DFT results

Ge8Si5C3 in Cm | r2SCAN+SOC | density of states within about 0.4 eV of the Fermi level 0.094 states/eV per atom
Ti4CoPt3Si4 in Pm, Pd substitutional on Pt (site 2 of 3), 1 out of 6 | HSE | density of states within about 0.4 eV of the Fermi level 0.346 states/eV per atom
PtBi2Se in R-3m, neutral Bi vacancy, 28-atom supercell | r2SCAN+SOC | density of states within about 0.4 eV of the Fermi level 0.469 states/eV per atom
Co2B in I4/mcm, Si substitutional on Co, with 25% silicon | r²SCAN | density of states within about 0.4 eV of the Fermi level 0.527 states/eV per atom | spin polarisation near the Fermi level -29.84 % | net spin moment of the cell 1.51 μB | largest spin moment on one atom 0.729 μB
ScHfZr6 in Amm2, neutral Hf vacancy, 32-atom supercell | r2SCAN+D3(BJ)-ATM+SOC | density of states within about 0.4 eV of the Fermi level 1.003 states/eV per atom
Ta5GaB2 in Fmmm | optB86b-vdW | density of states within about 0.4 eV of the Fermi level 0.471 states/eV per atom
LaGaBi2 in P6/mmm | r²SCAN | density of states within about 0.4 eV of the Fermi level 0.282 states/eV per atom
Ca2Ag4ZnGa3 in C222 | BEEF-vdW | density of states within about 0.4 eV of the Fermi level 0.472 states/eV per atom
Gd5Sb3 in P6_3/mcm | GGA-PBEsol | density of states within about 0.4 eV of the Fermi level 2.294 states/eV per atom | spin polarisation near the Fermi level -74.41 % | largest spin moment on one atom 7.272 μB
ordered PuSb0.5P0.5 in P4/mmm | r²SCAN | density of states within about 0.4 eV of the Fermi level 1.202 states/eV per atom | spin polarisation near the Fermi level 96.61 % | largest spin moment on one atom 5.020 μB | energy of mixing from PuSb and PuP in the Fm-3m structure 96.81 meV/atom
La2Rh3CuAl4 in P-4m2, Pt substitutional on Rh (4-fold site), 1 out of 12 | GGA-PBEsol | density of states within about 0.4 eV of the Fermi level 0.734 states/eV per atom
Sc2Au2Zn3 in C2/m, neutral Zn interstitial, 28-atom cell | r2SCAN+SOC | density of states within about 0.4 eV of the Fermi level 0.452 states/eV per atom
Hf5AlSn2 in C2/c, Ti substitutional on Hf (15-fold site), 1 out of 20 | r²SCAN | density of states within about 0.4 eV of the Fermi level 0.773 states/eV per atom
FeCo2Ga in Fm-3m | BEEF-vdW | density of states within about 0.4 eV of the Fermi level 0.424 states/eV per atom | spin polarisation near the Fermi level -1.15 % | largest spin moment on one atom 2.756 μB
LaNi6Cu6 in C2/m, Au substitutional on Ni (12-fold site), 1 out of 12 | GGA-PBEsol | density of states within about 0.4 eV of the Fermi level 0.775 states/eV per atom
TiVW4N6 in Pm, C substitutional on N (site 4 of 6), 1 out of 12 | r²SCAN | density of states within about 0.4 eV of the Fermi level 0.386 states/eV per atom